Crystal	Symmetry	Method	Surface energy [J m-2]
orthorhombic SmMnSi2(041) surface	Cmcm, No. 63	DFT-r2SCAN	1.3